DFT results

formula  symmetry  case  theory  remark  result
gaseous RhCl(OH)⁺  -  triplet, cation of: chloro(hydroxo)rhodium  ωB97M-V//ωB97X-D3(BJ)  the singlet is spin-contaminated, so the true gap may differ much  ΔE(triplet → singlet) excluding zero-point energy 0.17 eV
amorphous TiO<sub>2</sub> film surface with an areal OH density of 4.1/nm²  -  reaction O-H* + Ru(dmbd)(CO)3 → O-Ru(CO)3(dmbd·H)* (Ru(dmbd)(CO)3 = tricarbonyl(2,3-dimethylbutadiene)ruthenium), 1.46 nm² periodic slab, gas held at 10 Pa  transition-state theory on HSE06-D3(BJ)//r²SCAN+rVV10  r2SCAN+rVV10 missed its lab check on sticking probabilities; a lower path may exist; one patch of a glass that a learned potential made; the product can fall back, so it assumes a further step that takes 1 s  log10 of the net turnover frequency in s⁻¹ at 150 °C, neglecting competing reactions -7.3; log10 of the net turnover frequency in s⁻¹ at 250 °C, neglecting competing reactions -8.7; log10 of the net turnover frequency in s⁻¹ at 350 °C, neglecting competing reactions -9.8; log10 of the net turnover frequency in s⁻¹ at 450 °C, neglecting competing reactions -10.5
free-standing (001) slab of polar orthorhombic (Pca21) HfO<sub>2</sub> with 6 cation layers  -  polar c axis, -1.5% in-plane biaxial strain, 1 OH⁻ on the P+ face and 1 H⁺ on the P− face per 25 Å²  HSE06 on r²SCAN+rVV10 geometries  not checked against measurements; sensitive to the arrangement of H; the k-mesh can miss a band edge  surface ionization energy at the positive end of the polarization 7.13 eV; IP on the negative side of the polarization 7.41 eV; depth of the conduction band minimum below the vacuum level of the positive polar face 2.23 eV; χ (P⁻ surface) 2.51 eV; calculated energy band gap (counting any surface states) 4.90 eV
dissociative electron attachment to gas-phase WO<sub>2</sub>F<sub>2</sub> yielding F⁻ and WO<sub>2</sub>F  -  -  PBE0-D3(BJ)//ωB97X-D3(BJ)  not checked against measurements  thermochemical reaction threshold ΔE(0 K) 2.75 eV
glassy Al<sub>2</sub>SiO<sub>5</sub>  -  one triplet O2 molecule  r²SCAN on r²SCAN+rVV10 geometries  not checked against measurements; a learned potential made the glass; the search can miss sites where the gas takes an electron or reacts  gas permeation barrier, taken as the maximum insertion energy along the easiest path through the glass with respect to the free gas (median of 5 supercells) 2.69 eV
monoclinic Ga<sub>2</sub>O<sub>3</sub>  -  vacant O site (Va<sub>O</sub>), O site, CN = 3 (Ga), d<sub>avg</sub> = 1.91 Å, M = 1 μB (q = +1), 0 μB (q = 0), metastable at q = 0  HSE06  one charge is never the lowest (negative U); the host also self-traps holes; such barriers missed their lab check, and real ones can be far lower  classical barrier for hole capture at charge state 0 (configuration-coordinate diagram) 0.42 eV; Marcus activation energy for hole capture by the defect in charge state 0 0.43 eV
Hf<sub>0.5</sub>Zr<sub>0.5</sub>O<sub>2</sub> with the monoclinic P21/c structure and dual cation substitution by Sc (3.12%) and P (3.12%)  -  zero stress, one Hf<sub>15</sub>Zr<sub>15</sub>ScPO<sub>64</sub> special quasirandom structure (SQS)  r²SCAN+rVV10  -  density ρ 7.680 g/cm^3; effective polar phonon frequency 345 cm⁻¹
lone O ad-atom on Cu(111)  -  -  PBEsol  the same calculation in r2SCAN+rVV10 missed its lab check on barriers  hopping diffusion barrier E<sub>hop</sub> along the lowest-barrier direction 0.400 eV
Rh  Fm-3m, cubic  freestanding 0.66 nm (111) film, 3 atomic layers thick, top surface covered by an ordered nitrogen overlayer at 8 atoms nm⁻², T = 300 K, current ∥ [10-1]  r2SCAN  not checked against measurements; magnetic here, unlike the bulk, perhaps spuriously; functionals differ widely on its moments; the adsorbed layer is unstable against desorbing as molecules  Sharvin conductance per width G<sub>Sh</sub>/W at a Fermi-level offset of -0.2 eV 12.3 G₀/nm; Sharvin conductance per width G<sub>Sh</sub>/W at a Fermi-level offset of -0.1 eV 11.9 G₀/nm; Sharvin conductance per width G<sub>Sh</sub>/W at a Fermi-level offset of +0.1 eV 10.8 G₀/nm; Sharvin conductance per width G<sub>Sh</sub>/W at a Fermi-level offset of +0.2 eV 11.1 G₀/nm
an adlayer of CHC on N-terminated ε-TaN(10-11)  -  1.12 nm² cell  r²SCAN+rVV10//rev-vdW-DF2  not checked against measurements; at best metastable in rev-vdW-DF2  mean reaction energy per adsorbate for forming the adlayer from CH<sub>4</sub>(g) and H<sub>2</sub>(g), at 8.9 nm⁻² 3.69 eV; mean reaction energy per adsorbate for forming the adlayer from CH<sub>4</sub>(g) and H<sub>2</sub>(g), at 10.7 nm⁻² 3.90 eV
an isolated pair of neutral O and Hg atoms  -  lowest electronic state found, relative to the separate atoms  scalar-relativistic r²SCAN  not checked against measurements  E<sub>int</sub> at R = 1.1 Å 40.77 eV; E<sub>int</sub> at R = 1.2 Å 23.84 eV; E<sub>int</sub> at R = 1.3 Å 13.39 eV; E<sub>int</sub> at R = 1.4 Å 7.078 eV; E<sub>int</sub> at R = 1.5 Å 3.374 eV; E<sub>int</sub> at R = 1.6 Å 1.305 eV
Al<sub>3</sub>Sc  Pm-3m, cubic  freestanding 4.95 nm (111) film, 21-layer slab  RPBE on rescaled r²SCAN geometries  not checked against measurements  formation energy per atom relative to the parent bulk crystal at 0 K 0.048 eV atom⁻¹; energy relative to bulk, normalised to the nominal surface area (T = 0 K) 1.09 J/m²
the aqueous cleavage of the Si-Si bond of Si(SiH3)(OH)F-SiH3 (a cluster model of silicon) by F⁻  -  3 further explicit waters, etchant at 1 mol/L, associative path  r²SCAN-D4/SMD//B3LYP-D4  this method missed its lab check; in ωB97M-V/SMD it lies below a neighboring minimum, so is no barrier from that side  ΔG of TS1 for Si-F bond formation at 25 °C with respect to the separate reactants 8.4 kJ/mol
wurtzite GaN  P63mc  Sn on Ga's site, charge +1, atom: Ga with 4 N at 1.93 to 1.97 Å, 3.2 Å from the defect  PBEsol ΔSCF on r²SCAN geometries  such values missed their lab check, which had only other elements  ΔBE(Ga 2p) vs. defect-free bulk 0.44 eV
the gas-phase dissociation GaCl2(NEtMe)⁻ → GaCl2⁻ + NEtMe  -  -  ωB97M-V//ωB97X-D3(BJ)  not checked against measurements  D(0 K) 1.18 eV
scission of chemisorbed SiF into F and Si adatoms on Si-terminated NiSi<sub>2</sub>(111)  -  -  optB88-vdW//rev-vdW-DF2  not checked against measurements  reaction energy with each species adsorbed separately -0.65 eV